Simulation summary

| Formula | Symmetry | Case | Functional | Remark | Result |
|---|---|---|---|---|---|
| CsVN₂ (cesium vanadium nitride) | I4₁/amd | - | HSE06 | - | atomic volume 17.7 A^3/atom |
| Ga₅InSe₂S₄ | Cm | 2D sheet, layer count 1 | TASK | doubtful | EA 3.19 eV |
| SrMnNiAs2 | I-4m2 | (100) surface, 6.0 Å film | PBEsol | - | work function 3.80 eV |
| IrIn₂O₆ (iridium indium oxide) | Pnnm | (100) surface, 10.0 Å thick layer | PBEsol | - | near-Fermi-level density of states (DOS, window half-width ≈ 0.2 eV) 0.623 states/eV per atom |
| InSn₂Se₄ (indium tin selenide) | I-42d | neutral Sn on the In site (SnIn), 28-atom cell, chemical potentials of the pure elements | MACE-MPA-0 (machine-learned potential) | doubtful | ΔE_f 0.54 eV |
| Ag₂AuSiSe₄ | I-42m | Sb replacing Si (SbSi), 1 of 4 replaced | rVV10 | - | near-Fermi-level density of states (DOS, window half-width ≈ 0.4 eV) 0.456 states/eV per atom |
| LaY₅P₆ (lanthanum yttrium phosphide) | C2/m | - | PET-MAD-S 1.6 (machine-learned potential) | - | atomic volume 23.8 A^3/atom |
| Ca₂AlBiO₆ (calcium aluminum bismuth oxide) | P2₁/c | (010) surface, 5.6 Å thick layer | LDA | - | theoretical band-gap energy 1.03 eV |
| Zr3As2 | - | (001) film, about 10 Å thick, with Ta for the outermost Zr | HLE17 | - | near-Fermi-level density of states (DOS, window half-width ≈ 0.2 eV) 0.805 states/eV per atom |
| TaFeGe (tantalum iron germanide) | P-62m | Al replacing Ge (AlGe) (next to 6 Fe and 3 Ta), x_Al = 11.1% | r2SCAN | - | spin polarization around the Fermi energy -2.17 %; largest on-site spin moment 1.791 μB |
| NaPbIrH6 | F-43m | - | MACE-MPA-0 (machine-learned potential) | - | lowest zone-center optical phonon frequency (negative if imaginary) 50.04 cm^-1 |
| Zn₃Hg₂SeTe₄(11-20) surface | R3m | 4.4 Å thick layer | HISS | - | valence band maximum below the vacuum level 6.06 eV |
| KNaPuCl6 | Cm | - | PET-OMat-S (machine-learned potential) | doubtful: the cell and its end members may not have kept one structure | K₂PuCl₆–Na₂PuCl₆ mixing energy (C2/m endmembers as reference) 9.992 meV atom⁻¹ |
| InGa₃Al₂N₆ (indium gallium aluminum nitride) | C2 | Si replacing N (SiN) (site 1 of 3), 1 of 18 replaced | DSH | - | theoretical gap between the highest occupied and lowest unoccupied levels 1.593 eV; net spin magnetic moment per cell 1 μB; largest on-site spin moment 0.219 μB |
| PtSSe | P-3m1 | sheet, 2 layers | r2SCAN | doubtful | valence band maximum below the vacuum level 6.23 eV |
| Mg₄Ag₄Bi₃Sb (magnesium silver bismuth antimonide) | I4mm | - | WC | - | near-Fermi-level density of states (DOS, window half-width ≈ 0.4 eV) 0.219 states/eV per atom |
| BaSrMnO₄ (barium strontium manganese oxide) | I4mm | Al replacing Mn (AlMn), 1 of 4 replaced | PBEsol+DMFT | - | largest screened d-shell local moment in the paramagnetic phase 2.901 μB; maximum short-time (τ = 0) d-shell moment 3.127 μB |
| TiCoNiZn intermetallic | I-4m2 | (100) surface, 7.7 Å thick layer | r2SCAN | - | near-Fermi-level density of states (DOS, window half-width ≈ 0.2 eV) 0.749 states/eV per atom |
| ZrSe2 | P63mc | sheet, 4 layers | r2SCAN+D3(BJ) | - | energy of cleavage 0.34 J m-2 |
| LaRh₂P₂ (lanthanum rhodium phosphide) | P4/nmm | (100) surface, 10.4 Å thick layer | PBEsol | - | surface energy γ 1.26 J m-2 |
| MnCu4S5 | I-4 | - | BEEF-vdW | doubtful: it includes the strain energy of another functional's geometry | enthalpy of formation -0.33 eV/atom |
| Li₂Na₂KRb₃Te₄ | Fmm2 | - | PET-OMat-S (machine-learned potential) | - | transverse wave speed c_T in a polycrystalline solid 1.599 km s⁻¹; Debye characteristic temperature from elastic data 161.7 K |
| BaIrGe3 | I4mm | Sb substituting for Ge (4-fold site), 1 in 15 | r2SCAN | - | a-axis lattice constant 4.584 Å; c lattice constant 10.30 Å; average nearest-neighbor distance at the 4-coordinate dopant site 2.750 Å; change in average atomic volume 1.640 % |
| Ta₃Si (tantalum silicide) | I-4 | (100) surface, 10.2 Å thick layer | optB88-vdW | doubtful: it includes the strain energy of another functional's geometry | surface energy γ 2.86 J m-2 |